Computed values

When a short-circuited ZrB2(0001)/ZrO2(001)/ZrB2(0001) capacitor with a polar Pca2_1 film and Zr-terminated electrodes (8 cation layers thick, AlB2-type ZrB2 strained to match the film, abrupt interfaces, single domain, polarization referenced to cubic fluorite) is calculated with RPBE on r²SCAN+rVV10 geometries (remark: the same calculation in r2SCAN+rVV10 missed its lab check; includes any change in the interface's bonding), the switching-induced shift of the electron injection barrier (P away from minus toward the electrode) is 0.40 eV.
When a shorted Hf0.5Zr0.5O2-based FeCAP (Pca21 phase, (111) orientation) with Ir(111) electrodes (t_FE = 10 cation layers, ordered alloy, Ir (FCC) strained to match the FE, single domain, abrupt metal/FE interfaces, P = 0 for cubic fluorite) is calculated with r²SCAN+rVV10 (remark: this method missed its lab check; includes any change in the interface's bonding), the switching-induced shift of the electron injection barrier (P away from minus toward the electrode) is -0.15 eV and the effective screening length λ_eff is -0.020 angstrom.
We ran r²SCAN+rVV10 on a shorted capacitor of polar (Pca21) Hf0.5Zr0.5O2 (111) between Ru(0001) electrodes (6 cation planes thick, ordered alloy, hcp Ru strained to fit the film, abrupt single-domain model, polarization counted from cubic fluorite, with Mo in place of the metal of the electrode's first plane at its top interface, at the bottom electrode) (remark: this method missed its lab check; includes any change in the interface's bonding) and found that its switching-induced shift of the electron injection barrier (P away from minus toward the electrode) is -0.29 eV and its effective screening length λ_eff is -0.037 angstrom.
We ran r²SCAN+rVV10 on a shorted capacitor of wurtzite Al0.67Sc0.33N (0001) between Ti-ended TiN(111) electrodes (8 cation planes thick, ordered alloy with zigzag chains of the rarer cation, rock-salt TiN strained to fit the film, single domain, with 1/3 F added for each outermost cation at its top interface, at the top electrode) (remark: this method missed its lab check; the electrode is strained by up to 5.6%; an interface reacted; a band edge is near the Fermi level in r2SCAN+rVV10, so carriers may spill into the film; includes any change in the interface's bonding) and found that its switching-induced shift of the electron injection barrier (P away from minus toward the electrode) is -0.98 eV and its effective screening length λ_eff is -0.038 angstrom.
When a short-circuited TiN(111)/Hf0.5Zr0.5O2(001)/TiN(111) capacitor with a polar Pca2_1 film and Ti-terminated electrodes (8 cation planes thick, ordered alloy, rock-salt TiN strained to fit the film, abrupt single-domain model, polarization counted from cubic fluorite, with W in place of the metal of the electrode's first plane at its top interface, at the bottom electrode) is calculated with PBEsol with a finer k-mesh on r²SCAN+rVV10 geometries (remark: the same calculation in r2SCAN+rVV10 missed its lab check; includes any change in the interface's bonding), the switching-induced shift of the electron injection barrier (P away from minus toward the electrode) is 0.49 eV.
When a shorted capacitor of polar (Pca21) ZrO2 (001) between Ti-ended TiN(111) electrodes (8 cation planes thick, rock-salt TiN strained to fit the film, abrupt single-domain model, polarization counted from cubic fluorite, with 1/2 N added for each outermost cation at its top interface, at the top electrode) is calculated with spin-polarized r²SCAN+rVV10 on geometries relaxed without spin (remark: the same calculation in r2SCAN+rVV10 missed its lab check; a band edge is near the Fermi level in r2SCAN+rVV10, so carriers may spill into the film; electrons in the film probably pin an interface's barrier; includes any change in the interface's bonding), the switching-induced shift of the electron injection barrier (P away from minus toward the electrode) is 0.41 eV.
We ran PBEsol on r²SCAN+rVV10 geometries on (0001)-oriented wurtzite Zn0.67Mg0.33O between shorted (111)-oriented palladium electrodes (8 cation layers, ordered zigzag chains of the minority cation, mismatch taken up by straining the fcc Pd, abrupt interfaces, no domain walls) (remark: the same calculation in r2SCAN+rVV10 missed its lab check; sensitive to spin; includes any change in the interface's bonding) and found that its switching-induced shift of the electron injection barrier (P away from minus toward the electrode) is -0.20 eV.
When (0001)-oriented wurtzite Al0.86Sc0.14N between short-circuited nitrogen-terminated TaN(111) electrodes (ferroelectric: 8 cation layers, single domain, ordering: zigzag minority-cation chains, electrodes: rock-salt TaN strained to the ferroelectric, interfaces: abrupt) is calculated with PBEsol with a finer k-mesh on r²SCAN+rVV10 geometries (remark: the same calculation in r2SCAN+rVV10 missed its lab check; an electrode reconstructed; includes any change in the interface's bonding), the switching-induced shift of the electron injection barrier (P away from minus toward the electrode) is 0.07 eV.
When (0001)-oriented wurtzite AlN between shorted (111)-oriented platinum electrodes (8 cation planes thick, fcc Pt strained to fit the film, single domain, with 1/3 O added for each outermost cation at its top interface, at the bottom electrode) is calculated with LDA on r²SCAN+rVV10 geometries (remark: the same calculation in r2SCAN+rVV10 missed its lab check; an electrode reconstructed; an interface reacted; includes any change in the interface's bonding), the switching-induced shift of the electron injection barrier (P away from minus toward the electrode) is 0.02 eV.
We ran RPBE on r²SCAN+rVV10 geometries on the CoSi2(001)/Pca2_1-Hf0.5Zr0.5O2(001)/CoSi2(001) junction in short circuit with Si termination of both electrodes (8 cation planes thick, ordered alloy, fluorite-type CoSi2 strained to fit the film, abrupt single-domain model, polarization counted from cubic fluorite, with 1/2 O removed and 1/2 F added for each outermost cation at its top interface, at the top electrode) (remark: the same calculation in r2SCAN+rVV10 missed its lab check; the electrode is strained by up to 5.1%; includes any change in the interface's bonding) and found that its switching-induced shift of the electron injection barrier (P away from minus toward the electrode) is -0.64 eV.
We ran PBEsol on r²SCAN+rVV10 geometries on a ferroelectric Pca2_1 Hf0.5Zr0.5O2(001) film sandwiched between Mo(110) electrodes under short-circuit conditions (8 cation planes thick, ordered alloy, bcc Mo strained to fit the film, abrupt single-domain model, polarization counted from cubic fluorite, with 1/2 O added and 1/2 H added for each outermost cation at its top interface, at the bottom electrode) (remark: the same calculation in r2SCAN+rVV10 missed its lab check; includes any change in the interface's bonding) and found that its switching-induced shift of the electron injection barrier (P away from minus toward the electrode) is 0.07 eV.
We ran r²SCAN+rVV10 on a ferroelectric Pca2_1 Hf0.5Zr0.5O2(001) film sandwiched between W(110) electrodes under short-circuit conditions (8 cation planes thick, ordered alloy, bcc W strained to fit the film, abrupt single-domain model, polarization counted from cubic fluorite, with 1/2 O removed and 1/2 N added for each outermost cation at its top interface, at the bottom electrode) (remark: this method missed its lab check; includes any change in the interface's bonding) and found that its switching-induced shift of the electron injection barrier (P away from minus toward the electrode) is -0.56 eV and its effective screening length λ_eff is -0.045 angstrom.
When a shorted capacitor of wurtzite GaN (0001) between SrO-ended SrNbO3(001) electrodes (8 cation planes thick, cubic perovskite SrNbO3 strained to fit the film, abrupt single-domain model) is calculated with r²SCAN+rVV10 (remark: this method missed its lab check; an electrode reconstructed; carriers spilled into the film in r2SCAN+rVV10, so barriers and fields reflect a pinned band edge, not the interface; includes any change in the interface's bonding), the switching-induced shift of the electron injection barrier (P away from minus toward the electrode) is 2.79 eV and the effective screening length λ_eff is 0.105 angstrom.
When a ferroelectric Pca2_1 HfO2(001) film sandwiched between Al(111) electrodes under short-circuit conditions (film: 8 cation layers, single domain, electrodes: FCC Al strained to film, interfaces: abrupt, polarization reference: cubic fluorite) is calculated with LDA on r²SCAN+rVV10 geometries (remark: the same calculation in r2SCAN+rVV10 missed its lab check; the electrode is strained by up to 7.3%; includes any change in the interface's bonding), the switching-induced shift of the electron injection barrier (P away from minus toward the electrode) is -0.21 eV.
When the RuAl(110)/w-ZnO(0001)/RuAl(110) heterostructure under short-circuit boundary conditions (8 cation layers thick, CsCl-type RuAl strained to match the film, abrupt interfaces, single domain) is calculated with r²SCAN+rVV10 (remark: this method missed its lab check; the electrode is strained by up to 6.2%; an electrode reconstructed; carriers spilled into the film in r2SCAN+rVV10, so barriers and fields reflect a pinned band edge, not the interface; includes any change in the interface's bonding), the switching-induced shift of the electron injection barrier (P away from minus toward the electrode) is -1.23 eV and the effective screening length λ_eff is -0.060 angstrom.